Calculated properties

rev-vdW-DF2//r2SCAN+rVV10 gives the reaction AlMe3 → C3H8Al* + H* (by C-H scission; AlMe3 = trimethylaluminium) at a full inhibitor layer of butanethiol (bound by BuSH → C4H9S* + ½ H2; 5.7 per nm²), less one molecule per cell, on clean Ru(0001) (1.57 nm² cell) (remark: not checked against measurements; other bonds change too) a ΔE, separated reactants → adsorbed products of -1.35 eV.

r2SCAN+rVV10 predicts that the reaction OctPO3H2 → C8H18O3P* + H* (by O-H scission; OctPO3H2 = octylphosphonic acid) on bare Mo(110) (1.54 nm² cell) (remark: not checked against measurements) has an energy of the adsorbed products relative to the separated reactants, with surface annealing of -4.24 eV.